Computed values

Q: What does r²SCAN give for the Sr-Y-Pt compound SrYPt$_{10}$ (space group #47)?
A: The ε″ (interband, 3 eV) is 12 and the ε″ (interband, 5 eV) is 6.2.

Q: What does r²SCAN give for Th$_3$Si$_2$ (thorium silicide) (space group #127)?
A: The ε″ (interband, 0.5 eV) is 78, the ε″ (interband, 0.75 eV) is 60, the ε″ (interband, 1 eV) is 43, the ε″ (interband, 1.25 eV) is 47, the ε″ (interband, 1.5 eV) is 40 and the ε″ (interband, 2 eV) is 25.